Calculated properties

Compound  Space group  System  Functional  Remark  Bulk modulus [GPa]
Cd2CoHgTe4  Pmm2  -  MACE-MPA-0 (machine-learned potential)  -  38
TiPd2O6  P-31m  on the lattice of ZrPd2O6  r2SCAN meta-GGA  -  153
titanium nickel phosphide (TiNi6P)  P4/mmm  -  MACE-MPA-0 (machine-learned potential)  -  185
La4Sn3  R-3  -  DFT (PBEsol)  -  47
Ti-Fe-Ni-Al compound TiFeNiAl  F-43m  -  r2SCAN meta-GGA  doubtful  171
Ti-Co compound Ti3Co5  P4/mmm  -  DFT (PBEsol)  -  188
AuPS2  Pm  -  rev-vdW-DF2  -  30
NbS  I41md  -  PET-MAD-S 1.6 (machine-learned potential)  -  174